DFT results

At the GAM level, tetragonal Be2STe (space group I-42d) ((001) in-plane biaxial strain of +3.6%) shows an energy difference ΔE with respect to the unstrained lattice of 17.10 meV atom⁻¹ and an average in-plane stress (tensile positive) of 3.942 GPa.
According to PET-OMat-S (machine-learned potential), rutile GeO2 (space group P42/mnm) (-2% uniaxial strain along [110]) has an energy difference ΔE with respect to the unstrained lattice of 4.758 meV atom⁻¹ and an applied uniaxial stress (σ > 0 for tension) of -7.962 GPa.
At the SevenNet-0 (machine-learned potential) level, rhombohedral Ca2AuO2Br (space group R-3m) ((0001) in-plane biaxial strain of -3%) shows an energy difference ΔE with respect to the unstrained lattice of 13.16 meV atom⁻¹ and an average in-plane stress (tensile positive) of -3.507 GPa.
At the r²SCAN level, CsRbHCl (space group R3m) (+1.6% biaxial strain in the (0001) plane) shows an energy difference ΔE with respect to the unstrained lattice of 0.981 meV atom⁻¹ and an average in-plane stress (tensile positive) of 0.278 GPa.
According to PBEsol, rhombohedral In5As4Sb (space group R3m) (-0.75% axial strain in the [11-20] direction) has an energy difference ΔE with respect to the unstrained lattice of 0.251 meV atom⁻¹ and an applied uniaxial stress (σ > 0 for tension) of -0.421 GPa.
At the SevenNet-0 (machine-learned potential) level, orthorhombic WNi2 (space group Immm) ((001) in-plane biaxial strain of -2%) shows an energy difference ΔE with respect to the unstrained lattice of 11.74 meV atom⁻¹ and an average in-plane stress (tensile positive) of -7.322 GPa.
At the PET-OMAD-S (machine-learned potential) level, trigonal SrLaAu2P2 (space group P-3m1) (-2.4% axial strain in the [11-20] direction) shows an energy difference ΔE with respect to the unstrained lattice of 4.986 meV atom⁻¹ and an applied uniaxial stress (σ > 0 for tension) of -3.086 GPa.
According to SCAN, hexagonal MnAl5 (space group P-62m) ((0001) in-plane biaxial strain of +0.5%) has an energy difference ΔE with respect to the unstrained lattice of 0.693 meV atom⁻¹ and an average in-plane stress (tensile positive) of 1.477 GPa.
According to r2SCAN+rVV10, rhombohedral Ti3Mo2Si2C7 (space group R3m) ((0001) biaxial strain, ε∥ = -2.25%, ε⊥ = 0) has an energy difference ΔE with respect to the unstrained lattice of 18.07 meV atom⁻¹ and an average in-plane stress (tensile positive) of -11.03 GPa.
At the r²SCAN level, rhombohedral Mg2Zn3SSe4 (space group R3m) ((10-10) in-plane biaxial strain of -0.8%) shows an energy difference ΔE with respect to the unstrained lattice of 0.974 meV atom⁻¹ and an average in-plane stress (tensile positive) of -0.839 GPa.
According to r2SCAN+rVV10, monoclinic Cu2CdSnS2Se2 (space group C2) ((001) in-plane biaxial strain of +1.5%) has an energy difference ΔE with respect to the unstrained lattice of 2.621 meV atom⁻¹ and an average in-plane stress (tensile positive) of 1.244 GPa.
According to r²SCAN, Co4Al3Ge (space group P4/mmm) (-3% biaxial strain in the (001) plane) (remark: doubtful) has an energy difference ΔE with respect to the unstrained lattice of 20.09 meV atom⁻¹ and an average in-plane stress (tensile positive) of -9.581 GPa.
According to EAM (force field), C16 Zr2Ni (space group I4/mcm) (under uniaxial strain of +2.25% in the [110] direction, other dimensions fixed) has an energy difference ΔE with respect to the unstrained lattice of 5.135 meV atom⁻¹ and an applied uniaxial stress (σ > 0 for tension) of 3.973 GPa.
At the MACE-MPA-0 (machine-learned potential) level, rhombohedral Y6BiO12 (space group R-3) ((11-20) in-plane biaxial strain of -3%) shows an energy difference ΔE with respect to the unstrained lattice of 18.91 meV atom⁻¹ and an average in-plane stress (tensile positive) of -7.219 GPa.
At the vdW-DF-cx level, SrCaNI (space group P-3m1) (-0.5% biaxial strain in the (0001) plane) shows an energy difference ΔE with respect to the unstrained lattice of 0.507 meV atom⁻¹ and an average in-plane stress (tensile positive) of -0.613 GPa.
According to CHGNet 0.3.0 (machine-learned potential), orthorhombic Rb2VCl3F (space group Immm) (+1.6% axial strain in the [001] direction) (remark: not the ground state) has an energy difference ΔE with respect to the unstrained lattice of 0.419 meV atom⁻¹ and an applied uniaxial stress (σ > 0 for tension) of 0.295 GPa.
At the PET-OMat-S (machine-learned potential) level, Cd4SSe3 (space group Pm) (-0.8% biaxial strain in the (001) plane) shows an energy difference ΔE with respect to the unstrained lattice of 0.752 meV atom⁻¹ and an average in-plane stress (tensile positive) of -0.535 GPa.
According to MACE-MPA-0 (machine-learned potential), Ca2LaNbO6 (space group R3) (-1% biaxial strain in the (0001) plane) has an energy difference ΔE with respect to the unstrained lattice of 2.056 meV atom⁻¹ and an average in-plane stress (tensile positive) of -2.234 GPa.
At the r²SCAN level, wurtzite ZnTe (space group P63mc) ((10-10) biaxial strain, ε∥ = +1.5%, ε⊥ = 0) shows an energy difference ΔE with respect to the unstrained lattice of 4.588 meV atom⁻¹ and an average in-plane stress (tensile positive) of 1.657 GPa.
At the PET-OMat-S (machine-learned potential) level, rhombohedral NiSnO3 (space group R-3) (-2.25% axial strain in the [11-20] direction) shows an energy difference ΔE with respect to the unstrained lattice of 3.827 meV atom⁻¹ and an applied uniaxial stress (σ > 0 for tension) of -4.616 GPa.
According to r²SCAN, rhombohedral BaTiO3 (+1% axial strain in the [11-20] direction) has an energy difference ΔE with respect to the unstrained lattice of 0.449 meV atom⁻¹ and an applied uniaxial stress (σ > 0 for tension) of 1.279 GPa.
According to PET-MAD-S 1.6 (machine-learned potential), hexagonal Mg3BN3 (space group P63/mmc) ((0001) in-plane biaxial strain of -1.5%) has an energy difference ΔE with respect to the unstrained lattice of 3.804 meV atom⁻¹ and an average in-plane stress (tensile positive) of -3.365 GPa.
At the MS-PBEl level, rhombohedral CdMgSSe (space group R3m) ((0001) in-plane biaxial strain of +1.5%) shows an energy difference ΔE with respect to the unstrained lattice of 3.047 meV atom⁻¹ and an average in-plane stress (tensile positive) of 1.329 GPa.
At the EAM (force field) level, orthorhombic Ta6NiPt3 (space group Amm2) ((100) biaxial strain, ε∥ = +1.5%, ε⊥ = 0) shows an energy difference ΔE with respect to the unstrained lattice of 8.867 meV atom⁻¹ and an average in-plane stress (tensile positive) of 5.495 GPa.